- LaZnSi2 (P21/m), [100] axis strained uniaxially by +1.5%: r2SCAN density of states within about 0.2 eV of the Fermi level 0.329 states/eV per atom, energy relative to the unstrained cell 1.077 meV/atom, uniaxial stress, positive in tension 1.227 GPa